Simulation summary

HSE06 hybrid DFT predicts that near-interfacial interstitial C in a stack of nitrided SiO2 on the polar faces of 4H-SiC (2.2 Å into the amorphous SiO2 from interface 2, the C face, (000-1), of 4H-SiC against nitrided SiO2, bonded to 1 O + 1 Si at charge +2, bonded to 1 O + 2 Si at charge -2) (remark: one site in one model; one charge is only metastable; includes a wider rearrangement of the stack; its rebonding leaves an atom further out short of a bond; the defect moves or rebonds away from this site; not converged with the cell's size; this method missed its lab check) has an optical charge-transition level from charge -1 to -2, relative to the 4H-SiC VBM of 3.88 eV, a Franck-Condon shift in the final state of the -1 → -2 charge transition of 0.71 eV, an optical charge-transition level from charge -2 to -1, relative to the 4H-SiC VBM of 2.13 eV, a Franck-Condon shift in the final state of the -2 → -1 charge transition of 1.04 eV and a total mass-weighted displacement, -1/-2 of 2.2 amu^½ Å.